DFT results

4H-SiC [P63mc], La on Si's site, 4H polytype, quasi-cubic (k) Si site, neutral, 1 unpaired electron
functional: DFT (r2SCAN)
d_NN(La–C): 2.30 Å
radial force constant of the shortest La–C pair: 8.1 eV/Å²
distance from La to each of its 2nd to 4th closest C neighbours: 2.31 Å
radial force constant k_r between La and each of the 2nd to 4th closest neighbouring C atoms: 9.5 eV/Å²